Hf, (101̄0)-cut slab, about 11 Å thick, with Sc for the outermost Hf by GGA-PBE → computed energy gap 0.00 eV
T′-La₂CuO₄, (1 0 0) surface plane, 10.0 Å film by PBEsol+D3(BJ) → density of states within about 0.2 eV of the Fermi energy 0.243 states/eV per atom